LDA on r2SCAN+rVV10 geometries predicts that a free-standing (011) film of 8 cation layers cut from non-polar orthorhombic (Pbcn) Hf0.5Zr0.5O2 (indexed on a 4.9 × 5.7 × 5.2 Å cell, Hf and Zr in alternate planes, with 2 H2O taken up on each face per 38 Å² cell) (remark: not checked against measurements) has a ΔE_bulk of the parent phase relative to the m-phase (P21/c) of 194.4 meV per cation.
LDA on r2SCAN+rVV10 geometries gives a free-standing (010) slab of nonpolar orthorhombic (Pbcn) HfO2 with 6 cation layers (orientation given for a 4.9 × 5.7 × 5.2 Å bulk cell, each surface carrying 2 adsorbed H2O per 25 Å²) (remark: not checked against measurements) a ΔE_bulk of the parent phase relative to the m-phase (P21/c) of 184.9 meV per cation.
r2SCAN+rVV10 predicts that a freestanding (001)-oriented ZrO2 thin film 2 cation layers thick, cut from the ferroelectric orthorhombic Pca2_1 phase (P ∥ c, 2 H2O(ads) per face, 27 Å² cell) (remark: not checked against measurements) has a ΔE_bulk of the parent phase relative to the m-phase (P21/c) of 34.8 meV per cation.